DFT results

freestanding HfO2 membrane with (101) faces and 8 cation layers, derived from the polar oIII polymorph (Pca2_1), polarization along c, H2O adsorbed on both sides, 5 per side per 36 Å² surface cell
functional: r2SCAN on r2SCAN+rVV10 geometries
remark: not checked against measurements; some molecules are loosely bound and turn easily; sensitive to the arrangement of H
vacuum level at the polarization's positive face minus that at its negative face: -4.07 eV

freestanding Hf0.5Zr0.5O2 membrane with (111) faces and 5 cation layers, derived from the polar oIII polymorph (Pca2_1), P along c, Hf/Zr alternating planes, +P face with 1 additional O²⁻ and −P face missing 1 O²⁻ per 45 Å² cell
functional: LDA on r2SCAN+rVV10 geometries
remark: not checked against measurements
vacuum level at the polarization's positive face minus that at its negative face: 0.25 eV